Li₃AgZn₂Ge₂O₈ (space group P222) by hybrid DFT (HSE06) → calculated band gap E_g 2.84 eV
NaIn₅Se₈ (space group F-43m) by r2SCAN+rVV10 → calculated band gap E_g 0.13 eV
Li₁₁(PO₄)₄ (space group P2₁/m) by DFT (r2SCAN) → calculated band gap E_g 0.43 eV
Cs₄CdSb₄As₁₀ (space group C2) by hybrid DFT (HSE06) → calculated band gap E_g 1.61 eV
Si₄O₇Te (space group P-62c) by hybrid DFT (HSE06) → calculated band gap E_g 3.73 eV
Rb4Tl2PbHg8CdS16 (space group F222) by hybrid DFT (HSE06) → calculated band gap E_g 1.72 eV
Sr₈ZrTi₆TeO₂₄ (space group P1) by r2SCANh → calculated band gap E_g 2.20 eV
TiNbSnB₃ (space group P-6m2) by DFT (r2SCAN) → calculated band gap E_g 0.00 eV
ZnBeTe₂ (space group P-4m2) by hybrid DFT (HSE06) → calculated band gap E_g 2.53 eV
Y2Te3O12 (space group Pbcn) by hybrid DFT (HSE06) → calculated band gap E_g 5.04 eV
Rb2ZnCl4 (space group Pnma) by hybrid DFT (HSE06) → calculated band gap E_g 5.98 eV
NaBa₂AlO₄ (space group P2₁3) by hybrid DFT (HSE06) → calculated band gap E_g 4.68 eV
CaP₂O₆N₂H₆ (space group P-3) by hybrid DFT (HSE06) → calculated band gap E_g 7.40 eV
Cu₈SnS₆ (space group Pmn2₁) by hybrid DFT (HSE06) → calculated band gap E_g 1.21 eV
Y₄In₂Se₇ (space group C2/m) by hybrid DFT (HSE06) → calculated band gap E_g 1.20 eV
ZnHfO₃ (space group R3c) by hybrid DFT (HSE06) → calculated band gap E_g 5.38 eV
SnWO₄ (space group P2₁/c) by hybrid DFT (HSE06) → calculated band gap E_g 3.39 eV [measured: SnWO4 (β, cubic, P213): band gap 2.6 eV]
Li2BaHfS4 (space group I-42m) by hybrid DFT (HSE06) → calculated band gap E_g 3.83 eV
Ca₂Pd₃O₅ (space group P4₂/nmc) by DFT (r2SCAN) → calculated band gap E_g 0.56 eV
RbY₃(CN₂)₅ (space group P2₁/m) by hybrid DFT (HSE06) → calculated band gap E_g 3.61 eV
Na₃Sc₂V₃O₁₂ (space group Ia-3d) by hybrid DFT (HSE06) → calculated band gap E_g 4.80 eV
Ag₅Pb₃Zn₈In(AsO₄)₁₂ (space group C2) by hybrid DFT (HSE06) → calculated band gap E_g 1.26 eV
CsY₂AsTe₂ (space group P-3m1) by QSGW → calculated band gap E_g 1.61 eV
NaNdSe₂ (space group R-3m) by DD-RSH-CAM (remark: 4f levels left out) → calculated band gap E_g 2.99 eV